harmonic transition-state theory on rev-vdW-DF2 predicts that SiH3CH3* → CH3* + SiH3* on tetragonal MoSi2(112) (Si-terminated) with 19.4 Mo/nm² preadsorbed (in-plane cell area 1.24 nm²) (remark: this method missed its lab check on clean surfaces' barriers; an adsorbed state may be short-lived; it may split as it lands) has a 200 °C forward rate constant, log10(k/s⁻¹) of 8.2, a 300 °C forward rate constant, log10(k/s⁻¹) of 8.9 and a 400 °C forward rate constant, log10(k/s⁻¹) of 9.4.

harmonic transition-state theory on r2SCAN+rVV10//rev-vdW-DF2 gives the surface reaction Rh(CH2CHCH2)(CO)2(ads) + H(ads) → Rh(CO)2(ads) + CH3CHCH2(ads) on Rh(100) (remark: the same calculation in rev-vdW-DF2 missed its lab check on barriers; the saddle is only one stage's, and another may be higher; DFT didn't follow the whole path) a lg(kf/s⁻¹) at 200 °C, site-normalised, unit coverages of 3.8, a lg(kf/s⁻¹) at 300 °C, site-normalised, unit coverages of 5.5, a lg(kf/s⁻¹) at 400 °C, site-normalised, unit coverages of 6.7 and a log10 of the reverse rate constant in s⁻¹ at 300 °C, per site at unit coverages of 7.0.

harmonic transition-state theory on optB88-vdW//rev-vdW-DF2 gives the reaction Ir(EtCp)(cod)* → Ir(EtCp)* + cod* on Ir(111) precovered with 5.6 CO per nm² (1.61 nm² cell, cod: 1,5-cyclooctadiene) (remark: the same calculation in rev-vdW-DF2 missed its lab check on clean surfaces' barriers; the barrier may be too high, as the path starts above the reactants' lowest state; DFT didn't follow the whole path; may be too fast, as any rise to the separated fragments isn't counted) a 200 °C forward rate constant, log10(k/s⁻¹) of -10.3, a 300 °C forward rate constant, log10(k/s⁻¹) of -6.3, a 400 °C forward rate constant, log10(k/s⁻¹) of -3.4 and a log10 of the reactive sticking coefficient at 300 °C, neglecting site blocking by the layer of -10.5.

harmonic transition-state theory on optB88-vdW//rev-vdW-DF2 predicts that Al(CH3CH(CH2)CH3)(ads) + H(ads) → Al(ads) + CH3CH(CH3)CH3(ads) on Ni2Al3(10-11) (Al termination) (remark: the same calculation in rev-vdW-DF2 missed its lab check on barriers) has a lg(kf/s⁻¹) at 200 °C, site-normalised, unit coverages of -7.5, a lg(kf/s⁻¹) at 300 °C, site-normalised, unit coverages of -3.9, a lg(kf/s⁻¹) at 400 °C, site-normalised, unit coverages of -1.4 and a log10 of the reverse rate constant in s⁻¹ at 300 °C, per site at unit coverages of -2.1.

harmonic transition-state theory on rev-vdW-DF2 gives the reaction Hf(N(CH3)2)3N* + H* → Hf(N(CH3)2)2N* + HN(CH3)2* on Hf/N-terminated HfN(100) (remark: this method missed its lab check on barriers; a much lower path may exist) a lg(kf/s⁻¹) at 200 °C, site-normalised, unit coverages of -10.2, a lg(kf/s⁻¹) at 300 °C, site-normalised, unit coverages of -6.1, a lg(kf/s⁻¹) at 400 °C, site-normalised, unit coverages of -3.3 and a log10 of the reverse rate constant in s⁻¹ at 300 °C, per site at unit coverages of 1.6.

harmonic transition-state theory on RPBE//rev-vdW-DF2 gives CHCHC(ads) → CHC(ads) + CH(ads) on mixed-terminated (Si/Ti) Ti5Si3(0001) (remark: the program warned about an electronic state) a 200 °C forward rate constant, log10(k/s⁻¹) of -0.7, a 300 °C forward rate constant, log10(k/s⁻¹) of 1.7, a 400 °C forward rate constant, log10(k/s⁻¹) of 3.3 and a log10 of the reverse rate constant in s⁻¹ at 300 °C, per site at unit coverages of -6.2.

harmonic transition-state theory on rev-vdW-DF2 gives the reaction Ru(PhEt)(chd)* → Ru(chd)* + PhEt* on Ru(0001) precovered with 7.5 CO per nm² (1.59 nm² cell, PhEt: ethylbenzene, chd: 1,3-cyclohexadiene) (remark: this method missed its lab check on clean surfaces' barriers; DFT didn't follow the whole path; the saddle is mainly another motion than the bond's breaking; may be too fast, as any rise to the separated fragments isn't counted) a 200 °C forward rate constant, log10(k/s⁻¹) of 0.9, a 300 °C forward rate constant, log10(k/s⁻¹) of 2.9 and a 400 °C forward rate constant, log10(k/s⁻¹) of 4.3.

harmonic transition-state theory on optB88-vdW//rev-vdW-DF2 predicts that the reaction MoO2Cl2* → MoO2Cl* + Cl* on Mo(321) precovered with 7.2 CH3 per nm² (1.11 nm² cell) (remark: the same calculation in rev-vdW-DF2 missed its lab check on clean surfaces' barriers; the layer rearranges into a higher form than its reference, and a lower one may exist; the barrier may be too high, as the path starts above the reactants' lowest state; the search may have missed a lower arrangement of the layer; no saddle was found on the path; may be too fast, as any rise to the separated fragments isn't counted) has a 200 °C forward rate constant, log10(k/s⁻¹) of 7.7, a 300 °C forward rate constant, log10(k/s⁻¹) of 8.8 and a 400 °C forward rate constant, log10(k/s⁻¹) of 9.6.